{"formula": "H:Si₀.₅Ge₀.₅(100)-2×1 (one H per dimer atom) vs a-SiO₂ (4.1 OH nm⁻²)", "case": "initial uptake of tetrakis(ethylmethylamido)hafnium with no inhibitor, under 10 Pa of precursor", "xc": "transition-state theory on optB88-vdW//r2SCAN+rVV10 (no better than guessing on published processes)", "remark": "r2SCAN+rVV10 missed its lab check on sticking probabilities; first steps on ideal surfaces, not a film's selectivity; one patch of a glass that a learned potential made; the slab has a lower form; this approach missed its lab check on selectivity; uptake on SiO2 may be too high", "lg(uptake rate on H-terminated SiGe / uptake rate on SiO₂) at 150 °C": 0.0, "lg(uptake rate on H-terminated SiGe / uptake rate on SiO₂) at 250 °C": -0.2, "lg(uptake rate on H-terminated SiGe / uptake rate on SiO₂) at 350 °C": -0.8}